Calculated properties

## rhombohedral Ba2AuN (R-3m)
hybrid DFT (HSE06) results
computed direct band gap: 1.10 eV
computed band gap including spin-orbit coupling: 0.95 eV
computed minimum vertical band gap in the presence of SOC: 1.01 eV

## trigonal BaInAlF6 (P3m1)
hybrid DFT (HSE06) results
computed direct band gap: 5.42 eV
computed band gap including spin-orbit coupling: 5.08 eV

## orthorhombic SrBi3CuS6 (Pmc2_1)
DFT (r2SCAN) results
computed direct band gap: 0.86 eV
computed band gap including spin-orbit coupling: 0.35 eV

## monoclinic Na2Rh2ZrO6 (C2/m)
hybrid DFT (HSE06) results
computed direct band gap: 3.63 eV
computed band gap including spin-orbit coupling: 3.52 eV

## monoclinic Li3Pa2USe6 (C2/m)
hybrid DFT (HSE06) results
computed direct band gap: 0.49 eV

## CaFe2(P2O7)2 (P-1)
hybrid DFT (HSE06) results
computed direct band gap: 3.90 eV

## tetragonal Al2BiAs (I-42d)
hybrid DFT (HSE06) results
computed direct band gap: 1.40 eV
computed band gap including spin-orbit coupling: 1.07 eV
computed minimum vertical band gap in the presence of SOC: 1.07 eV

## rhombohedral LiNpCl6 (R-3)
hybrid DFT (HSE06) results
computed direct band gap: 2.59 eV

## triclinic CsAg2IrCl8 (P-1)
hybrid DFT (HSE06) results
computed direct band gap: 0.19 eV

## hexagonal FrEuO2 (P6_3/mmc)
hybrid DFT (HSE06) results
computed direct band gap: 3.30 eV

## cubic TaPtAl (F-43m)
hybrid DFT (HSE06) results
computed direct band gap: 1.21 eV
computed band gap including spin-orbit coupling: 1.12 eV
computed minimum vertical band gap in the presence of SOC: 1.17 eV

## cubic Rb2TlCuF6 (Fm-3m)
hybrid DFT (HSE06) results
computed direct band gap: 0.91 eV